Calculated properties

a Zn₂CdS₃(100) slab (space group Imm2) (5.8 Å film) was studied in HISS, where its electron affinity equals 3.28 eV.
A neutral O vacancy (next to 2 Ti) in Sr3NbTi2O9 (space group P-3m1) (30-atom cell, from the pure elements) was studied in r2SCAN meta-GGA, where its formation energy equals 6.59 eV.
Within DFT-LDA, a Ni₃CoFe₂(010) slab (space group Cmmm) (20.9 Å film) (remark: doubtful: it includes the strain energy of another functional's geometry) is found to have a surface energy of 2.89 J/m².
Within HSE06 hybrid DFT, a TaLaCa₂O₆(010) slab (space group C2/m) (11.7 Å film) is found to have an ionization potential of 6.27 eV.
Within LDA (VWN), MgBrAt (space group C2/m) (remark: doubtful) is found to have a hole mass (harmonic mean over directions) of 0.628 m_e.
an AlIn₄PAs₄(100) slab (space group I4̄m2) (6.3 Å film) was studied in HSE06 hybrid DFT, where its mean distance to the nearest neighbour equals 2.557 Å, its distance between the film's outermost nuclei equals 4.810 Å and its shortest distance between two atoms equals 2.450 Å.
A neutral Nb-on-Rh antisite in NbRhP (space group Pnma) (24-atom cell) was studied in DFT (PBEsol), where its density of states within about 0.4 eV of the Fermi level equals 0.566 states/eV per atom.
Within DFT (PBEsol), Ni₃PtCo₂ (space group Amm2) is found to have a density of states within about 0.2 eV of the Fermi level of 1.170 states/eV per atom, a spin polarisation near the Fermi level of -72.29 % and a largest spin moment on one atom of 1.838 μB.
Within r2SCAN meta-GGA, a Sn₄Zn(110) slab (space group Ccce) (11.3 Å film) is found to have a work function of 4.21 eV.
Within HSE12, ZrHf2Se (space group Cmcm) is found to have a density of states within about 0.4 eV of the Fermi level of 0.385 states/eV per atom.
Mn substituting for Si in Zn2SiO4 (space group I-42d) (1 in 4) was studied in r2SCAN meta-GGA, where its lattice constant a equals 7.054 Å, its lattice constant c equals 6.486 Å, its mean distance from the doped site to its 4 nearest neighbours equals 1.784 Å and its change in volume per atom equals 1.435 %.
Within BEEF-vdW, a neutral vacancy on the platinum sublattice (site 2 of 3) in Zn₆AgPt₅ (space group Cmmm) (36-atom cell, from the pure elements) (remark: doubtful: it includes the strain energy of another functional's geometry) is found to have a formation energy of 1.09 eV.
PdPt₅Fe₄ (space group P4/mmm) was studied in PBEsol+DMFT, where its largest lasting moment of a d shell in the paramagnet equals 2.698 μB and its largest instantaneous moment of a d shell equals 2.894 μB.
Al₂InNAs₂ (space group Cm) was studied in PET-MAD-S 1.6 (machine-learned potential), where its bulk modulus equals 86 GPa.
a Sc₅S₂(110) slab (space group C2/c) (11.0 Å film) was studied in r2SCAN+D3(BJ), where its density of states within about 0.2 eV of the Fermi level equals 1.014 states/eV per atom.
a Cu₂Ge₃O₈(100) slab (space group C2/m) (14.4 Å film) was studied in DFT (PBEsol) (remark: not the ground state), where its surface energy equals 0.50 J/m².